{"formula": "gas-phase reaction CH3C(CH2)NCH2 → CH2CCH2 + CH2NH", "xc": "optB88-vdW//PBE0-D3(BJ)", "remark": "not checked against measurements", "reaction enthalpy ΔrH at T = 298 K [kJ mol⁻¹]": 138.6}
{"formula": "BBr3 + BH3 → BHBr2 + BH2Br (gas-phase ligand exchange)", "xc": "PBE0-D3(BJ)//ωB97X-D3(BJ)", "remark": "not checked against measurements", "enthalpy change of the reaction at 298 K [kJ mol⁻¹]": -28.1}
{"formula": "gas-phase reaction Al(CH3CH(CH3)O)(CH3)2 → Al(CH3CH(CH3)O)(CH3) + CH3", "xc": "optB88-vdW//PBE0-D3(BJ)", "remark": "not checked against measurements", "reaction enthalpy ΔrH at T = 298 K [kJ mol⁻¹]": 324.4}
{"formula": "the gas-phase abstraction Cu(iPr-amd) + CH3 → Cu(CH3CH(CH3)NC(CH2)NCH(CH3)CH3) + CH4", "case": "iPr-amd: N,N'-diisopropylacetamidinate", "xc": "PBE0-D3(BJ)//ωB97X-D3(BJ)", "remark": "the same calculation in ωB97M-V missed its lab check on transition metals' reaction enthalpies", "enthalpy change of the reaction at 298 K [kJ mol⁻¹]": -38.1}
{"formula": "gas-phase reaction Si(NMe2)4 + H2O → Si(NMe2)3(OH) + HNMe2", "xc": "ωB97M-V//PBE0-D3(BJ)", "remark": "not checked against measurements", "reaction enthalpy ΔHr at T = 298 K [kJ mol⁻¹]": -39.9, "Gibbs free energy change of the reaction at 298 K and 1 bar [kJ mol⁻¹]": -54, "Gibbs free energy change of the reaction at 500 K and 1 bar [kJ mol⁻¹]": -63, "Gibbs free energy change of the reaction at 700 K and 1 bar [kJ mol⁻¹]": -72}
{"formula": "gas-phase reaction SiEt(NMe2)3 → SiH(NMe2)3 + C2H4", "xc": "r2SCAN-D4//PBE0-D3(BJ)", "remark": "not checked against measurements", "reaction enthalpy ΔHr at T = 298 K [kJ mol⁻¹]": 132.6}
{"formula": "the gas-phase insertion BCl3 + SiH2 → BCl2SiH2Cl", "xc": "r2SCAN-D4//ωB97X-D3(BJ)", "enthalpy change of the reaction at 298 K [kJ mol⁻¹]": -245.4}
{"formula": "gas-phase reaction ZnMe(NHEt) → ZnHMe + HN=CHMe", "xc": "ωB97M(2)//PBE0-D3(BJ)", "remark": "not checked against measurements", "reaction enthalpy ΔHr at T = 298 K [kJ mol⁻¹]": 105.8}
{"formula": "insertion reaction AlH(CH3)2 + SiCl2 → Al(SiHCl2)(CH3)2 in the gas phase", "xc": "CCSD(T)//ωB97X-D3(BJ)", "enthalpy change of the reaction at 298 K [kJ mol⁻¹]": -144.0}
{"formula": "the gas-phase reaction Ge(hmds)2 + NH3 → Ge(NH2)(hmds) + SiMe3(NHSiMe3)", "case": "hmds: bis(trimethylsilyl)amido", "xc": "ωB97M-V//PBE0-D3(BJ)", "remark": "not checked against measurements", "reaction enthalpy ΔHr at T = 298 K [kJ mol⁻¹]": -8.7, "Gibbs free energy change of the reaction at 298 K and 1 bar [kJ mol⁻¹]": -33, "Gibbs free energy change of the reaction at 500 K and 1 bar [kJ mol⁻¹]": -50, "Gibbs free energy change of the reaction at 700 K and 1 bar [kJ mol⁻¹]": -68}
{"formula": "gas-phase protolysis MoCp(CO)2(NO) + CH3OH → Mo(CH3O)(CO)2(NO) + CpH", "xc": "ωB97M-V//ωB97X-D3(BJ)", "remark": "this method missed its lab check on transition metals' reaction enthalpies", "enthalpy change of the reaction at 298 K [kJ mol⁻¹]": 143.3, "molar Gibbs energy change on reaction at 100 °C and a pressure of 1 bar [kJ mol⁻¹]": 136.1, "molar Gibbs energy change on reaction at 200 °C and a pressure of 1 bar [kJ mol⁻¹]": 134.5, "molar Gibbs energy change on reaction at 300 °C and a pressure of 1 bar [kJ mol⁻¹]": 133.0, "molar Gibbs energy change on reaction at 400 °C and a pressure of 1 bar [kJ mol⁻¹]": 131.6}
{"formula": "gas-phase ligand exchange Rh(C2H4)2(acac) + BH3 → RhH(C2H4)2 + BH2OC(CH3)(CHC(CH3)(O))", "case": "acac: acetylacetonate", "xc": "ωB97M-V//ωB97X-D3(BJ)", "remark": "not checked against measurements", "enthalpy change of the reaction at 298 K [kJ mol⁻¹]": -42.8, "molar Gibbs energy change on reaction at 100 °C and a pressure of 1 bar [kJ mol⁻¹]": -58.3, "molar Gibbs energy change on reaction at 200 °C and a pressure of 1 bar [kJ mol⁻¹]": -62.8, "molar Gibbs energy change on reaction at 300 °C and a pressure of 1 bar [kJ mol⁻¹]": -67.1, "molar Gibbs energy change on reaction at 400 °C and a pressure of 1 bar [kJ mol⁻¹]": -71.5}